Computed values

Task: estimate the r²SCAN result for Ga$_3$InLa$_4$ (R$\bar{3}$m, No. 166).
Answer: reflectance (450 nm) 60 %, reflectance (550 nm) 65 %, reflectance (633 nm) 59 % and reflectance (650 nm) 59 %